DFT results

Task: estimate the hybrid DFT (HSE06) result for the (110) surface of Hf2MnRh (space group P4/mmm) (11.2 Å film).
Answer: average DOS within approximately ±0.2 eV of the Fermi level 0.299 states/eV per atom, spin polarisation in the vicinity of the Fermi level -15.03 % and maximum site-projected spin moment 3.867 μB

Q: What does BEEF-vdW give for the (101) surface of Ti5AlSb2 (space group I4/mcm) (9.2 Å film)?
A: The average DOS within approximately ±0.2 eV of the Fermi level is 1.255 states/eV per atom.

Q: What does HSE12 give for the (001) surface of La2Ni3Si2 (space group C2/m) (17.8 Å film)?
A: The average DOS within approximately ±0.2 eV of the Fermi level is 0.460 states/eV per atom.

Q: What does HSE12s+SOC give for a (11-20)-oriented film of ZnTaTiC (approximately 9 Å thick, indexed in the unit cell of the ordered structure)?
A: The average DOS within approximately ±0.2 eV of the Fermi level is 0.404 states/eV per atom.

Task: estimate the optB88-vdW result for a (10-10)-oriented hexagonal Pd₆Sb₂P surface (space group P-62m) (d_slab = 18.0 Å).
Answer: average DOS within approximately ±0.2 eV of the Fermi level 0.460 states/eV per atom

Q: What does hybrid DFT (HSE06) give for a (100)-oriented orthorhombic Ag₃Pd surface (space group Pmmn) (d_slab = 4.7 Å)?
A: The average DOS within approximately ±0.2 eV of the Fermi level is 0.289 states/eV per atom.

Task: estimate the DFT (r2SCAN) result for a (001)-oriented rock-salt PuSb surface (d_slab = 6.2 Å).
Answer: average DOS within approximately ±0.2 eV of the Fermi level 0.275 states/eV per atom, spin polarisation in the vicinity of the Fermi level 91.72 % and maximum site-projected spin moment 5.087 μB

Q: What does DFT (r2SCAN) give for the (100) surface of TaCo5 (space group Cmmm) (7.1 Å film)?
A: The average DOS within approximately ±0.2 eV of the Fermi level is 0.731 states/eV per atom, the spin polarisation in the vicinity of the Fermi level is -18.65 % and the maximum site-projected spin moment is 1.968 μB.

Q: What does DFT (LDA) give for a (100)-oriented tetragonal Ni₂Si surface (space group P4/nmm) (d_slab = 5.1 Å)?
A: The average DOS within approximately ±0.2 eV of the Fermi level is 0.473 states/eV per atom.

Task: estimate the DFT (r2SCAN) result for a (101)-oriented tetragonal CuNi₄Co surface (space group P4/mmm) (d_slab = 4.8 Å).
Answer: average DOS within approximately ±0.2 eV of the Fermi level 0.963 states/eV per atom, spin polarisation in the vicinity of the Fermi level -68.52 % and maximum site-projected spin moment 2.072 μB

Q: What does r2SCAN+D3(BJ)-ATM give for rhombohedral GaInAg₂Y₄ (space group R-3m)?
A: The average DOS within approximately ±0.2 eV of the Fermi level is 0.644 states/eV per atom.

Q: What does DFT (r2SCAN) give for tetragonal Al₃AuY₄ (space group P4/mmm)?
A: The average DOS within approximately ±0.2 eV of the Fermi level is 0.588 states/eV per atom.

Q: What does hybrid DFT (HSE06) give for a (110) film of Ca2YZn3 (about 8 Å thick)?
A: The average DOS within approximately ±0.2 eV of the Fermi level is 0.787 states/eV per atom.

Task: estimate the hybrid DFT (HSE06) result for a (110)-oriented tetragonal Zn₃CuHf₄ surface (space group P4/mmm) (d_slab = 9.1 Å).
Answer: average DOS within approximately ±0.2 eV of the Fermi level 0.701 states/eV per atom

Task: estimate the vdW-DF-cx result for a (11-20)-oriented rhombohedral Zn₂Zr₃La₂ surface (space group R3m) (d_slab = 7.6 Å).
Answer: average DOS within approximately ±0.2 eV of the Fermi level 1.212 states/eV per atom

Q: What does DFT (r2SCAN) give for a (010)-oriented monoclinic PdPtTeSe₃ surface (space group Pc) (d_slab = 6.0 Å)?
A: The average DOS within approximately ±0.2 eV of the Fermi level is 0.393 states/eV per atom.

Q: What does DFT-PBEsol give for the (110) surface of Ca2Pd6Sb (space group C2/m) (9.7 Å film)?
A: The average DOS within approximately ±0.2 eV of the Fermi level is 0.477 states/eV per atom.

Task: estimate the WC result for a (110)-oriented monoclinic InAu₅ surface (space group P2/m) (d_slab = 8.5 Å) (remark: doubtful: the cells may differ in a second way, such as a distortion that only some of them made, so their differences needn't come from the stated change).
Answer: average DOS within approximately ±0.2 eV of the Fermi level 0.311 states/eV per atom

Q: What does vdW-DF2 give for tetragonal NiCuLaGe₂ (space group P4/nmm)?
A: The average DOS within approximately ±0.2 eV of the Fermi level is 0.460 states/eV per atom.

Q: What does HSE03 give for a (10-10)-oriented trigonal Sn₂Ni₂ScLa surface (space group P-3m1) (d_slab = 3.8 Å)?
A: The average DOS within approximately ±0.2 eV of the Fermi level is 1.229 states/eV per atom.

Q: What does DFT (LDA) give for monoclinic Ga₃Fe₇ (space group C2/m)?
A: The average DOS within approximately ±0.2 eV of the Fermi level is 0.543 states/eV per atom, the spin polarisation in the vicinity of the Fermi level is -42.74 % and the maximum site-projected spin moment is 2.423 μB.

Q: What does vdW-DF give for a (100)-oriented tetragonal RhScLaSi₂ surface (space group I-4m2) (d_slab = 8.3 Å)?
A: The average DOS within approximately ±0.2 eV of the Fermi level is 0.750 states/eV per atom.

Q: What does DFT-PBEsol give for a (100)-oriented orthorhombic Mn₂La₃N₅ surface (space group Immm) (d_slab = 3.6 Å) (remark: not the ground state)?
A: The average DOS within approximately ±0.2 eV of the Fermi level is 0.313 states/eV per atom, the spin polarisation in the vicinity of the Fermi level is 36.16 % and the maximum site-projected spin moment is 3.058 μB.

Q: What does DFT (LDA) give for a (001)-oriented orthorhombic Zn₂PdBa surface (space group Cmcm) (d_slab = 7.6 Å)?
A: The average DOS within approximately ±0.2 eV of the Fermi level is 0.432 states/eV per atom.